According to r2SCAN+rVV10, a nanosheet of VCrP2Se8 [C2, #5] (1L nanosheet) has a cleavage energy of 0.28 J/m2.